Simulation summary

RPBE//rev-vdW-DF2 gives the reaction CHCHCHCCHCHC* + O* → CCHCHCCHCHC* + OH* on Rh(211) (remark: not checked against measurements) a reaction energy (each species adsorbed separately) of -0.70 eV.
transition-state theory on rev-vdW-DF2//r2SCAN+rVV10 gives Mo(CO)6 adsorbed on a full inhibitor layer of butanoic acid (bound by nPrCOOH + OH* → C4H7O2* + H2O; 3.4 per nm²) on a-SiO2 with a surface OH coverage of 4.1 per nm² (1.45 nm² cell) (remark: not checked against measurements; one patch of a glass that a learned potential made; the slab has a lower form; with estimated vibrations) a log10 of the rate constant of molecular desorption in s⁻¹ (150 °C) of 12.3.
PBEsol + Boltzmann transport with a constant mean free path gives Ti2AlN (P63/mmc) (r2SCAN structure) (remark: the same calculation in r2SCAN missed its lab check) an ordinary weak-field Hall coefficient at 295 K (negative if electron-like) (field along a) of -0.664 ×10⁻¹⁰ m³/C, an ordinary weak-field Hall coefficient at 295 K (negative if electron-like) (field along c) of -3.10 ×10⁻¹⁰ m³/C and an ordinary weak-field Hall coefficient at 295 K (negative if electron-like) (averaged over directions) of -1.48 ×10⁻¹⁰ m³/C.
RPBE//rev-vdW-DF2 predicts that the reaction Ta(N(CH3)2)4N* → Ta(N(CH3)2)4* + N* on N-terminated ε-TaN(10-11) (remark: the saddle has no imaginary mode on a rigid slab; the barrier may be too low, as DFT didn't follow the whole path) has an activation barrier from the adsorbed reactant of 1.23 eV.
PBE0-D3(BJ)//ωB97X-D3(BJ) predicts that the gas-phase ion-pair formation e⁻ + GeMe2Br → GeMeBr⁺ + CH3⁻ + e⁻ (remark: not checked against measurements) has a thermochemical threshold energy at 0 K of 10.39 eV.
r2SCAN meta-GGA predicts that the asymmetric 90° grain boundary (1 -1 0)/(0 0 -1) in D023 Al3Zr has an excess volume per area of 0.21 Å, a shortest Al-Al distance of 2.56 Å, a shortest Al-Zr distance of 2.67 Å and a shortest Zr-Zr distance of 3.73 Å.
HSE06 on r2SCAN geometries gives an O atom (bonded to 1 In and 2 Ga; 3.26 Å from the defect) at interstitial H (charge +1; as a hydroxyl; nearest metals Ga at 2.5 Å, In at 2.6 Å, In at 2.8 Å, Zn at 2.8 Å and Ga at 2.8 Å) in amorphous-phase InGaZnO4 (remark: such values missed their lab check; a learned potential made the glass) a quadrupole coupling C_Q of ¹⁷O of -3.60 MHz.
r2SCAN meta-GGA predicts that the layered hexagonal polymorph of Al0.75Sc0.25N (kept unbuckled) with zinc on 6.25% of the metal sites and 2.08% of the nitrogen sites vacant for charge balance (stress-free, one quasi-random Al33Sc12Zn3N47 cell) (remark: not checked against measurements) has a lattice constant a of 3.424 Å and a lattice constant c of 4.249 Å.
PBE0-D3(BJ)/SMD//B3LYP-D4 predicts that the aqueous cleavage of the Ge-Sn bond of GeF3-SnH3 (a cluster model of GeSn) by OH⁻ (3 further explicit waters, etchant at 1 mol/L, associative path) (remark: this method missed its lab check) has a Gibbs energy barrier at 25 °C (largest rise from the reactants or any minimum reached first) of 100.3 kJ/mol and a log10 of the Eyring rate per bond in s⁻¹ (25 °C, 1 mol/L of etchant) of -4.8.
r2SCAN+rVV10 gives ZrO2 in space group Pca2₁ (No. 29) ((001) film at 0% biaxial strain, uniform polarization reversal through the tetragonal structure) a mean travel of the anions relative to the cations of 0.576 Å and an effective charge of an anion over its travel of -1.97 e.
r2SCAN+rVV10//rev-vdW-DF2 predicts that the reaction Ti(CH3NCH2)(N(CH3)2)Cl2* → Ti(N(CH3)2)Cl2* + CH3NCH2* on Al-terminated Al3Ti(110) (remark: the same calculation in rev-vdW-DF2 missed its lab check) has an activation barrier from the adsorbed reactant of 0.48 eV.
HSE06 hybrid DFT gives a Si₂Ge-back-bonded Ge dangling bond near the interface of SiO2 with strain-free Si0.5Ge0.5(001) (0.9 Å into the Si0.5Ge0.5 from interface 1) (remark: one site in one model; one charge is only metastable; this method failed its lab check on Si and SiC) a vertical level above valence band of Si0.5Ge0.5 (charge +1 to 0) of -0.05 eV, a relaxation energy after the vertical transition (charge +1 to 0) of 0.36 eV and a mass-weighted displacement ΔQ between the charge states (+1/0) of 3.5 amu^½ Å.
r2SCAN+rVV10 predicts that the reaction aniline → NHPh* + H* (by N-H scission, with the H going to the surface's O) on Mo(110) surface covered by half a monolayer of oxygen on triply coordinated sites in a (2×1) pattern (1.12 nm² cell) has a H-O distance at the transition state (a bond that the reaction forms) of 1.11 Å, a N-H distance at the transition state (a bond that the reaction breaks) of 1.41 Å and a lower bound on the transition state's imaginary frequency of 519 cm-1.
rev-vdW-DF2 predicts that the reaction Mo(OH)* + H* → Mo* + H2O* on Mo/Si-terminated tetragonal MoSi2(110) (remark: this method missed its lab check; the saddle is only one stage's, and another may be higher; DFT didn't follow the whole path) has an activation barrier from the separately adsorbed reactants of 1.46 eV.
HSE06 (relaxed in HSE06) predicts that N on O's site in amorphous Ga2O3 (at an O site originally bonded to Ga at 1.83 Å, Ga at 1.93 Å, Ga at 1.95 Å) (remark: a learned potential made the glass; not checked against measurements, and a related check on crystals missed; one site in one model) has a transition level below conduction band (+1/0) of 1.41 eV, a transition level below conduction band (0/-1) of 1.86 eV, a transition level above valence band (+1/-1) of 2.06 eV, a transition level above valence band (+1/0) of 2.28 eV and a transition level above valence band (0/-1) of 1.83 eV.
harmonic transition-state theory on optB88-vdW//rev-vdW-DF2 predicts that the reaction ZrCp2* → Zr(cyclo[CCHCHCHCH])(Cp)* + H* on Si-terminated ZrSi2(021) (axes c < a < b) (remark: the same calculation in rev-vdW-DF2 missed its lab check on barriers) has a log10 of the forward rate constant in s⁻¹ (200 °C) of 9.3, a log10 of the forward rate constant in s⁻¹ (300 °C) of 10.0, a log10 of the forward rate constant in s⁻¹ (400 °C) of 10.4 and a log10 of the backward rate constant in s⁻¹ (300 °C, per site at unit coverages) of -0.8.